First-principles data

The etch step (*O)3Si(OCH3) + HF(g) + NH3(g) → (*O)3SiF + CH3OH(g) + NH3(g) (HF replacing OCH3, with NH3 as the proton's relay) on α-SiO₂ (cristobalite) (101) functionalized with 4.9 OCH₃ groups per nm² (1.63 nm² supercell) was studied in r²SCAN+rVV10 (remark: the saddle covers only part of the step), where its barrier ZPE correction (referenced to the adsorbed initial state) equals -0.01 eV and its transition-state ZPVE relative to that of the separated reactants equals 0.16 eV.